Simulation summary

Ge9Si5 (space group Cm), Sn substituting for Si (site 2 of 5), 1 in 15 by r2SCAN meta-GGA → theoretical largest gap near EF 0.691 eV, theoretical energy of the lowest unoccupied state relative to the highest occupied state 0.691 eV
wurtz-stannite HgCu₂SiS₄, Te substitutional on Hg, 1/4 substitution by AM05 (remark: doubtful: the moment doesn't fit the electron count, so bands are partly filled on this k-mesh) → theoretical largest gap near EF 0.282 eV, theoretical energy of the lowest unoccupied state relative to the highest occupied state 0.000 eV